First-principles data

Q: What does rigid-ion Morse (force field) give for tetragonal titanium orthosilicate (space group I-4m2)?
A: The elastic stiffness c44 is 112.7 GPa, the VRH Poisson's ratio is 0.325, the longitudinal wave velocity of the polycrystalline aggregate is 9.496 km s⁻¹, the polycrystalline transverse sound velocity is 4.838 km s⁻¹ and the elastic Debye temperature θD is 744.9 K.

Task: estimate the DD-RSH-CAM result for trigonal Br3KRb2 (space group P-3m1).
Answer: calculated Eg (direct) 7.499 eV

Q: What does r²SCAN+SOC give for monoclinic AgAl6 (space group C2/m) (on the lattice of CuAl6)?
A: The calculated band gap Eg is 0.00 eV.

Q: What does TM give for trigonal OS2Sr3 (space group P-3m1)?
A: The average electron effective mass is 0.44 m₀.

Q: What does PBEsol give for CdSiGeO5 (space group C2/c)?
A: The calculated band gap Eg is 2.01 eV.

Task: estimate the r²SCAN+D3(BJ) result for monoclinic ordered ZrPtSTe2.5Se0.5 (space group Cm).
Answer: cell volume per atom 24.9 Å³/atom

Task: estimate the GFN1-xTB (tight binding) result for tetragonal CSi6Sn (space group P-42m) (+2.4% biaxial strain in the (001) plane).
Answer: cell volume per atom 20.1 Å³/atom

Task: estimate the HSE06 result for trigonal tricalcium dibismuthide (space group P-3m1) (remark: doubtful: it relaxed to a cell whose proportions differ from the given one's by over 8%).
Answer: calculated band gap Eg 1.03 eV

Q: What does BEEF-vdW give for tetragonal ordered CsMg0.5Cd0.5As (space group P-4m2)?
A: The B0 is 16 GPa.

Task: estimate the PET-MAD-S 1.6 (machine-learned potential) result for Cd2Hg3Zn3S8 (space group P3m1).
Answer: elastic stiffness c44 15.96 GPa, VRH Poisson's ratio 0.363, longitudinal wave velocity of the polycrystalline aggregate 3.905 km s⁻¹, polycrystalline transverse sound velocity 1.809 km s⁻¹ and elastic Debye temperature θD 212.2 K

Task: estimate the PBE0 result for trigonal ordered Mg0.25Hg0.25Zn0.5Te (space group P3m1) (-3% biaxial strain in the (0001) plane) (remark: without LO-TO splitting).
Answer: ω_max(Γ) 288 1/cm

Q: What does r²SCAN+D3(BJ) give for Sn4S6TeSe (space group Pm)?
A: The mean Se–neighbor distance (3 nearest neighbors) is 2.685 Å and the mean Te–neighbor distance (3 nearest neighbors) is 2.858 Å.

Q: What does AM05 give for V2Co3 (space group I4/mmm) (at 8 GPa)?
A: The calculated band gap Eg is 0.00 eV.

Task: estimate the PET-MAD-S 1.6 (machine-learned potential) result for tetragonal ordered Rb0.5K0.5AgSe (space group P4mm) (remark: without LO-TO splitting).
Answer: ω_max(Γ) 136 1/cm

Q: What does HISS give for tetragonal Ag2CaGaS4 (space group I-42m) (on the lattice of SrAg2GaS4)?
A: The average DOS within approximately ±0.2 eV of the Fermi level is 0.299 states/eV per atom.

Q: What does PET-OMat-S (machine-learned potential) give for cubic H6Rb2Sn (space group Fm-3m)?
A: The modulus of rigidity (Hill average) is 6.08 GPa, the polycrystalline Young's modulus (Hill) is 15.50 GPa, the elastic stiffness c11 is 18.72 GPa, the elastic stiffness c12 is 7.89 GPa, the elastic stiffness c44 is 6.57 GPa and the VRH Poisson's ratio is 0.275.